DFT results

- KLaO6Sn2 (space group P4/mmm): PBEsol (remark: doubtful) reciprocal of the direction-averaged inverse hole effective mass 1.864 m₀